DFT results

With r2SCAN+rVV10//rev-vdW-DF2, we obtain for *SiClF<sub>3</sub> → *SiClF<sub>2</sub> + *F on the Ni/Si-terminated NiSi(111) facet (remark: not checked against measurements) a surface reaction energy ΔE, each adsorbate in its own cell of -1.25 eV.
With RPBE//rev-vdW-DF2, we obtain for the reaction Si(CH3)2(OC(CF3)(CHC(CF3)(O)))* → hfac* + Si(CH3)2* on Ru(0001) (hfac: hexafluoroacetylacetonate) (remark: not checked against measurements) a surface reaction energy ΔE, each adsorbate in its own cell of -0.11 eV.